First-principles data

crystal & space group & case & lab value & theory & remark & specific surface energy [J/m2] \\
\hline
Cd5HgSe3Te3 & Cm & (010) surface, 13.4 Å film & - & PET-OMat-S+D3(BJ) (machine-learned potential) & - & 0.4 \\
PtPdGeSi & P21/m & (001) surface, 6.1 Å film & - & PET-MAD-S 1.6 (machine-learned potential) & - & 1.1 \\
alpha-WSi₂ & - & (001)-oriented surface, film thickness 3.9 Å & - & WC & doubtful: it includes the strain energy of another functional's geometry & 2.6 \\
Zr₆CN₅ & #12 & (100)-oriented surface, film thickness 14.7 Å & - & optB86b-vdW & doubtful: it includes the strain energy of another functional's geometry & 2.9 \\
SiC & #8 & (010)-oriented surface, film thickness 7.2 Å & SiC (hexagonal, P63mc): mean surface energy = 3 J/m² & RPBE & doubtful: it includes the strain energy of another functional's geometry & 0.8 \\
B2 AgMg & #221 & (110)-oriented surface, film thickness 11.6 Å & - & PBEsol & - & 1.0 \\
NiPdSi₂ & #31 & (100)-oriented surface, film thickness 5.1 Å & - & PBE & - & 1.4 \\
TaLaSr₂As₄ & #12 & (100)-oriented surface, film thickness 14.3 Å & - & vdW-DF2 & doubtful: it includes the strain energy of another functional's geometry & 1.2 \\
B2 TiZn & Pm-3m & (110) surface, 10.9 Å film & - & optB88-vdW & - & 2.0 \\
TiTaAl4 & Amm2 & (010) surface, 5.8 Å film & - & SevenNet-l3i5 (machine-learned potential) & - & 1.7 \\
FeLa₂O₂S₂ & #12 & (010)-oriented surface, film thickness 5.8 Å & - & PBEsol & - & 0.9 \\
WHfO4 & Pmmm & (010) surface, 10.3 Å film & - & PET-OMAD-S (machine-learned potential) & - & 1.5 \\
Zn₃Be₃S₄Se₂ & #8 & (010)-oriented surface, film thickness 16.8 Å & - & SevenNet-0 (machine-learned potential) & - & 0.4 \\
Al₄Ti & #166 & (112̄0)-oriented surface, film thickness 8.8 Å & - & EAM (force field) & - & 1.0 \\
NiCu2 & Immm & (100) surface, 3.7 Å film & - & EAM (force field) & - & 1.9 \\
Al₅Mo & #182 & (101̄0)-oriented surface, film thickness 12.8 Å & - & PBEsol & doubtful: it includes the strain energy of another functional's geometry & 2.1 \\
TaGeSi & P3212 & (0001) surface, 11.1 Å film & - & PBE & doubtful: it includes the strain energy of another functional's geometry & 2.0 \\
HfSiO & #129 & (100)-oriented surface, film thickness 4.9 Å & - & MACE-MPA-0 (machine-learned potential) & - & 1.3 \\
TaVC₂ & #123 & (110)-oriented surface, film thickness 4.3 Å & - & PBE & - & 1.6 \\
Na2LiCo3O6 & C2/m & (100) surface, 12.6 Å film & - & PBE & - & 0.7 \\
NiLa₂S₄ & #139 & (100)-oriented surface, film thickness 11.7 Å & - & MACE-MPA-0 (machine-learned potential) & - & 0.4 \\
TiO₂-II & - & (100)-oriented surface, film thickness 4.5 Å & TiO2 (rutile, P42/mnm): mean surface energy = 2.2 J/m² (calorimetry) & Buckingham (force field) & - & 2.4 \\
ordered Ba₀.₁Sr₀.₁Ca₀.₈ & #83 & (110)-oriented surface, film thickness 6.2 Å & - & PET-OMAD-S (machine-learned potential) & - & 0.5 \\
HfTi2N3 & P-3m1 & (10-10) surface, 10.6 Å film & - & r2SCAN+SOC & doubtful: it includes the strain energy of another functional's geometry & 2.7 \\
Ag & - & (110)-oriented surface, film thickness 13.2 Å & Ag (Fm-3m): mean surface energy = 1.14 J/m² & PBEsol & doubtful: it includes the strain energy of another functional's geometry & 1.2 \\
Li2GeO3 & Cmc21 & (110) surface, 14.3 Å film & - & rigid-ion Morse (force field) & - & 0.9 \\
Pt₃Sc₂Si₂ & #55 & (010)-oriented surface, film thickness 8.7 Å & - & PBEsol & - & 2.0 \\
VNbCO & #160 & (112̄0)-oriented surface, film thickness 7.6 Å & - & PBEsol & - & 2.7 \\
Al₅Ag & #12 & (100)-oriented surface, film thickness 14.1 Å & - & PBEsol & - & 0.9 \\
TaHf & #166 & (112̄0)-oriented surface, film thickness 7.6 Å & - & PET-MAD-S 1.6 (machine-learned potential) & - & 2.2 \\
wurtzite GaP & - & (112̄0)-oriented surface, film thickness 3.8 Å & GaP (F-43m): surface energy = 0.94 J/m² ((110) face, fracture energy, fracture experiments) & WC & - & 0.7 \\
Ni₂PtFe & #47 & (110)-oriented surface, film thickness 6.3 Å & - & r2SCAN & doubtful: it includes the strain energy of another functional's geometry & 1.9 \\